Simulation summary

- O_i at the asymmetric 70° GB (10 6̄ 4̄ 1)/(8 6̄ 2̄ 9̄), hcp Ru, site ranked 2 of 137 from the most stable by a learned potential, 0.99 solute atoms per nm²: PBEsol (remark: not checked against measurements) segregation energy from its most stable site in bulk Ru (negative if bound) -2.56 eV